Task: estimate the r²SCAN result for ordered Cs0.5Rb0.5Al0.5Ga0.5S2 [C2, monoclinic].
Answer: ε_s 8

Q: What does PBEsol give for GaInSTe2 [Cc, monoclinic] (-1.5% biaxial strain parallel to (001)) (remark: doubtful)?
A: The ε_s is 14.

Task: estimate the PBEsol result for ordered Mg0.5Zn0.5KF3 [Fm-3m, cubic].
Answer: ε_s 8

Q: What does r²SCAN give for TaTlK2Se4 [I-42m, tetragonal]?
A: The ε_s is 12.

Task: estimate the r2SCAN+D3(BJ)-ATM result for TaLiF6 [Fm-3m, cubic] (constrained to the LiVF6 lattice).
Answer: ε_s 5

Task: estimate the r²SCAN result for K3GeSe3 [C2/m, monoclinic] (biaxially strained by -3.6% in the (010) plane, cell otherwise fixed).
Answer: ε_s 8

Q: What does PBEsol give for ordered Ba0.5Sr0.5CuSF [P4mm, tetragonal]?
A: The ε_s is 13.

Task: estimate the r2SCAN+D3(BJ)-ATM result for RuLuKH6 [F-43m, cubic].
Answer: ε_s 21

Q: What does PBEsol give for Zn3PCl3 [Pm, monoclinic]?
A: The ε_s is 8.

Task: estimate the r²SCAN result for tetragonal CdAg2I4 [I-42m, tetragonal] (biaxially strained by +2.4% in the (100) plane, cell otherwise fixed).
Answer: ε_s 6

Q: What does PBEsol give for β-Si3N4 (uniaxial strain ∥ [11-20]: -1.5%)?
A: The ε_s is 8.
Measurements on unstrained Si3N4 (β, P63/m) find a static permittivity of 7.9 (ceramic, 298 K).

Q: What does PBEsol give for InZn3ScO6 [R3m, rhombohedral] (at p = 2 GPa)?
A: The ε_s is 12.

Task: estimate the r2SCAN+D3(BJ)-ATM result for RbK2NaBr4 [P2/m] (+3% biaxial strain in the (001) plane).
Answer: ε_s 7

Task: estimate the PBEsol result for GaAsSSe3 [P1, triclinic] (remark: doubtful).
Answer: ε_s 18

Q: What does r²SCAN give for AuKRbAs [P21/m, monoclinic] (-2.25% biaxial strain parallel to (010)) (remark: doubtful)?
A: The ε_s is 12.

Q: What does r2SCAN+D3(BJ)-ATM give for K4OBrI [I4mm, tetragonal]?
A: The ε_s is 7.

Q: What does PBEsol give for Cs2TeCl4I2 [I4/mmm] (at 4.5 GPa)?
A: The ε_s is 10.

Q: What does r²SCAN give for BAl2N3 [Cc] (-2% biaxial strain in the (100) plane)?
A: The ε_s is 9.

Task: estimate the r²SCAN result for LuKO2 [R-3m, rhombohedral].
Answer: ε_s 13

Task: estimate the PBEsol result for CaHfGeO5 [C2/c] (+3% biaxial strain in the (001) plane, other dimensions held).
Answer: ε_s 22

Q: What does PBEsol give for RhKS2 [P-3m1, trigonal] (remark: doubtful)?
A: The ε_s is 12.

Task: estimate the r2SCAN+D3(BJ)-ATM result for ZrRhAs [F-43m].
Answer: ε_s 21

Task: estimate the PBEsol result for KAsF6 [R-3] (on the lattice of KPF6).
Answer: ε_s 6

Q: What does PBEsol give for Si2S3O [C2, monoclinic]?
A: The ε_s is 7.

Task: estimate the r2SCAN+D3(BJ)-ATM result for RbFr2H3 [I4/mmm, tetragonal].
Answer: ε_s 10

Q: What does PBEsol give for MgZnO2 [Cm]?
A: The ε_s is 8.

Task: estimate the PBEsol result for NaTlCaS2 [C2/m].
Answer: ε_s 16

Task: estimate the r2SCAN+D3(BJ)-ATM result for LaAsO4 [I41/a] (at 1.5 GPa).
Answer: ε_s 14

Task: estimate the PBEsol result for K2HOCl [P21/m, monoclinic] (uniaxial strain ∥ [001]: +2%).
Answer: ε_s 7

Q: What does PBEsol give for InTlCaBr2Cl2 [Cm, monoclinic]?
A: The ε_s is 16.

Task: estimate the PBEsol result for antifluorite Li2O (biaxially strained by +2.4% in the (110) plane, cell otherwise fixed).
Answer: ε_s 8
Experimentally, unstrained Li2O (Fm-3m) has a static permittivity of 6 (at 7-15 GHz, before irradiation, microwave cavity perturbation).

Task: estimate the r2SCAN+D3(BJ)-ATM result for Al2MgO4 [Cmcm, orthorhombic] (uniaxial strain ∥ [001]: +1%).
Answer: ε_s 14
Experiment gives unstrained Al2MgO4 (Fd-3m) a static permittivity of 8.5 (ceramic, microwave frequency).